rhombohedral InLuS₂ in R3̄m; DFT-r2SCAN; formation energy from the elements: -1.58 eV per atom